Q: What does DFT (r2SCAN) give for NiPdSi2 (space group P21/m)?
A: The rms displacement along one axis at 298 K (Ni) is 0.074 Å, the rms displacement along one axis at 298 K (Pd) is 0.069 Å and the rms displacement along one axis at 298 K (Si) is 0.075 Å.

Q: What does DFT (r2SCAN) give for ZnAlON (space group Pca21)?
A: The rms displacement along one axis at 298 K (Zn) is 0.091 Å, the rms displacement along one axis at 298 K (Al) is 0.065 Å, the rms displacement along one axis at 298 K (O) is 0.075 Å and the rms displacement along one axis at 298 K (N) is 0.080 Å.

Task: estimate the DFT (r2SCAN) result for Ca3Mg2Cu2P4 (space group P-3m1).
Answer: rms displacement along one axis at 298 K (Ca) 0.090 Å, rms displacement along one axis at 298 K (Mg) 0.089 Å, rms displacement along one axis at 298 K (Cu) 0.093 Å and rms displacement along one axis at 298 K (P) 0.082 Å

Q: What does DFT (r2SCAN) give for Zn3V2O8 (space group Cmce)?
A: The rms displacement along one axis at 298 K (Zn) is 0.085 Å, the rms displacement along one axis at 298 K (V) is 0.067 Å and the rms displacement along one axis at 298 K (O) is 0.086 Å.

Q: What does r2SCAN+U give for NaVSi2O6 pyroxene?
A: The rms displacement along one axis at 298 K (Na) is 0.108 Å, the rms displacement along one axis at 298 K (V) is 0.060 Å, the rms displacement along one axis at 298 K (Si) is 0.060 Å and the rms displacement along one axis at 298 K (O) is 0.078 Å.

Task: estimate the r2SCAN+U+rVV10 result for VCl3 (space group P-1).
Answer: rms displacement along one axis at 298 K (V) 0.114 Å and rms displacement along one axis at 298 K (Cl) 0.132 Å

Task: estimate the DFT (r2SCAN) result for Ca5Si2N6 (space group C2/m).
Answer: rms displacement along one axis at 298 K (Ca) 0.096 Å, rms displacement along one axis at 298 K (Si) 0.067 Å and rms displacement along one axis at 298 K (N) 0.084 Å

Task: estimate the DFT (r2SCAN) result for Gd4Si3S12 (space group R3c).
Answer: rms displacement along one axis at 298 K (Gd) 0.113 Å, rms displacement along one axis at 298 K (Si) 0.090 Å and rms displacement along one axis at 298 K (S) 0.106 Å